HSE06 run on Au2 Fe1 Pd5 (space group I4/mmm), Os_Fe center, 1 in 4 (remark: doubtful: it includes the strain energy of another functional's geometry) finished: substitution energy = 2.49 eV
LDA run on As1 Sb3 Te3 (space group C2/m), V_Te (q = 0) center (site 2 of 3), 42-atom cell finished: DOS within ~0.4 eV of EF = 0.266 states/eV per atom
SOGGA run on In4P3As (space group P3m1), (11-20) surface, 10.5 Å film finished: valence band maximum below the vacuum level = 5.15 eV
r2SCAN+D3(BJ) run on B1 La1 O5 Si1 (space group P3_1), Cu_i (q = 0) center, 24-atom cell (remark: doubtful: the result may have an error that comes from the set-up or the analysis) finished: maximum local spin moment = 0.090 μB
HSE06 run on As4 Au2 La3 (110) (space group C2/m), 7.9 Å film finished: calculated E_gap = 0.00 eV
r2SCAN+rVV10 run on Co2 Mo1 Nb1 Ta2 (space group Fmm2) finished: cell volume per atom = 14.8 Å^3/atom
HSE06 run on SrPdGa (space group P-62m) finished: calculated E_gap = 0.00 eV
r²SCAN run on hexagonal close-packed titanium (10-11), 6.6 Å film finished: mean nearest-neighbour distance = 2.802 Å, slab thickness between the outermost nuclei = 4.670 Å, minimum atomic pair distance r_min = 2.792 Å
r²SCAN run on TaNi5 (space group F-43m), Cu substituting for Ni (16-fold site), 1 in 20 finished: substitution energy = 0.03 eV
N12 run on In1 Se3 Sn1 (space group P-1), Sn_i (q = 0) center, 30-atom cell, from the pure elements (remark: doubtful: it includes the strain energy of another functional's geometry) finished: formation energy E_f = -0.57 eV
MS2 run on I4 P1 Ta4 Te15 (space group P1) finished: calculated energy separation between the highest filled and lowest empty states = 0.000 eV
vdW-DF-cx run on Ca5Ir3S4O8 (space group Amm2) (remark: doubtful: it includes the strain energy of another functional's geometry) finished: formation energy from the elements = -1.78 eV atom⁻¹
r2SCAN+SOC run on Mo2 Ta1 W1 (space group Imm2) (remark: doubtful: it includes the strain energy of another functional's geometry) finished: formation energy from the elements = -0.13 eV atom⁻¹
DD-r2SCANH run on Hf1 Mn1 O4 (space group P2/c) (remark: not the ground state) finished: calculated largest energy gap near the Fermi level = 2.489 eV, calculated energy separation between the highest filled and lowest empty states = 2.489 eV, maximum local spin moment = 2.667 μB
AM05 run on ordered Sn0.25Si0.75 (space group P3m1), Al_Sn center (site 2 of 2), 1 in 8 finished: DOS within ~0.4 eV of EF = 0.107 states/eV per atom
rVV10 run on Nb1 S3 Se1 Sn1 (space group P3m1), P_S center (site 6 of 6), 1 in 18 finished: substitution energy = 1.30 eV
PBEsol run on Po1 Ra1 (space group Fm-3m) finished: hole effective mass mh* harmonically averaged over directions = 0.268 m_0, Hill shear modulus = 14.41 GPa, Young's modulus (Voigt–Reuss–Hill average) = 36.74 GPa, elastic stiffness c11 = 66.82 GPa, elastic stiffness c12 = 7.36 GPa
BEEF-vdW run on ordered AgGaS0.5Se1.5 (space group C2) finished: strong-absorption onset (α = 10 μm⁻¹) = 2.169 eV, R(589 nm) = 29.30 %, RI at 589 nm = 3.305, k at 589 nm = 0.408, RI at 193 nm = 2.086, k at 193 nm = 2.027
BEEF-vdW run on Pt1 W1 (space group Amm2), Pd_Pt center (next to 4 Pt and 8 W), 1 in 18 (remark: doubtful: it includes the strain energy of another functional's geometry) finished: substitution energy = 0.51 eV
mBEEF run on Ag1 Au5 Sc6, thin (010)-oriented layer, about 7 Å thick ({110} on the underlying cubic axes), with Pd for the outermost Au (remark: doubtful) finished: DOS within ~0.2 eV of EF = 0.584 states/eV per atom
r²SCAN run on Hf1 N2 Ti2 (space group Immm) finished: formation energy from the elements = -1.68 eV atom⁻¹
r2SCAN+D3(BJ)-ATM+SOC run on Mo5 Ta1 (10-10) (space group P-3m1), 7.7 Å film finished: WF = 4.17 eV
r2SCAN+rVV10 run on Fe4 Ta1 Zn1 (space group F-43m), V_Zn (q = 0) center, 24-atom cell, from the pure elements finished: formation energy E_f = 3.13 eV
r2SCAN+rVV10 run on Al11 La1 Rh1 (space group P-1), Rh_i (q = 0) center, 26-atom cell, from the pure elements (remark: doubtful: it includes the strain energy of another functional's geometry) finished: formation energy E_f = -0.56 eV